Simulation summary

Calculations on Ca2TiGeO6 (R3, #146) with DFT-HSE06 yield a formation energy of -2.75 eV atom⁻¹. Calculations on NbTcGa2Al8 (P312, #149) with DFT-r2SCAN yield a formation energy of -0.25 eV atom⁻¹. With DFT-HSE06, we obtain for PdPt7S8 (P-4, #81) a formation energy of -0.57 eV atom⁻¹. Calculations on LiInGaGeAs (R3m, #160) with r²SCAN+rVV10 yield a formation energy of -0.33 eV atom⁻¹. Calculations on Cu11Zn3GeS15 (Cm) with DFT-r2SCAN yield a formation energy of -0.45 eV atom⁻¹. With vdW-DF3-opt2, we obtain for Cs4ICl (R-3m, #166) a formation energy of -1.19 eV atom⁻¹. With rev-vdW-DF2, we obtain for Li3SnGe2 (Cmmm, #65) a formation energy of -0.30 eV atom⁻¹. With DFT-r2SCAN, we obtain for MgCo2O4 (P4122, #91) a formation energy of -1.76 eV atom⁻¹. With DFT-r2SCAN, we obtain for Sr3CaO4 (Pm-3m) a formation energy of -3.00 eV atom⁻¹. With DFT-r2SCAN, we obtain for Mo2F (P-3m1, #164) a formation energy of -0.40 eV atom⁻¹. With DFT-r2SCAN, we obtain for TaBeB (P63/mmc, #194) a formation energy of -0.71 eV atom⁻¹. Calculations on HgZn2BeSe4 (I-4, #82) with DFT-r2SCAN yield a formation energy of -0.69 eV atom⁻¹. With DFT-r2SCAN, we obtain for Li4Mg4Pt2Au2In3Al (Cmm2) a formation energy of -0.62 eV atom⁻¹. Calculations on Pd6SiSb2 (P-62m, #189) with DFT-r2SCAN yield a formation energy of -0.53 eV atom⁻¹. With DFT-r2SCAN, we obtain for YAlB4 (Cmmm, #65) a formation energy of -0.54 eV atom⁻¹. With DFT-PBEsol, we obtain for Hf3Zr2C2 (P3m1, #156) a formation energy of -0.58 eV atom⁻¹. Calculations on Sc5Co2 (C2/c, #15) with DFT-r2SCAN yield a formation energy of -0.13 eV atom⁻¹. With r²SCAN+rVV10, we obtain for In4C6Te5 (R3m, #160) a formation energy of -0.23 eV atom⁻¹. Calculations on SrCa2GeS4 (Cm) with r²SCAN+rVV10 yield a formation energy of -1.91 eV atom⁻¹. Calculations on Cr3Re2C4 (R3m, #160) with DFT-PBEsol yield a formation energy of -0.07 eV atom⁻¹. With DFT-r2SCAN, we obtain for Ti4ON3 (Pm-3m) a formation energy of -2.10 eV atom⁻¹. With DFT-r2SCAN, we obtain for CaOs2O6 (P42/mnm, #136) a formation energy of -1.64 eV atom⁻¹. With DFT-r2SCAN, we obtain for Li12Ca2La2Te3 (R-3m, #166) a formation energy of -0.54 eV atom⁻¹. With DFT-r2SCAN, we obtain for Li2Ni9Si3O16 (Cm, #8) a formation energy of -1.82 eV atom⁻¹. With r²SCAN+rVV10, we obtain for Au2Sn (P-3m1, #164) a formation energy of -0.04 eV atom⁻¹. With r²SCAN+rVV10, we obtain for Ta3W4GeSi13 (I4mm, #107) a formation energy of -0.34 eV atom⁻¹. Calculations on V3MoN4 (P-6m2) with DFT-r2SCAN yield a formation energy of -1.15 eV atom⁻¹. Calculations on SrTeO3 (C2/c, #15) with r²SCANh yield a formation energy of -2.07 eV atom⁻¹. Calculations on tetragonal KN3 (I4/mcm) with DFT-r2SCAN yield a formation energy of -0.19 eV atom⁻¹. Experiment gives it a formation enthalpy of -1.4 kJ/mol (298 K). With DFT-r2SCAN, we obtain for Nb5Co4CuAl2Ge3 (I-4m2) a formation energy of -0.38 eV atom⁻¹. With DFT-r2SCAN, we obtain for Ge3AsO8 (Immm, #71) a formation energy of -1.54 eV atom⁻¹. With DFT-r2SCAN, we obtain for Mg2ZnBN3 (P63/mmc) a formation energy of -0.88 eV atom⁻¹.